## Nb₁₅Ta (Cmmm), point defect Ta_Nb⁰ (site 2 of 7), 32-atom supercell
r2SCAN results
DOS near E_F (about ±0.4 eV): 1.381 states/eV per atom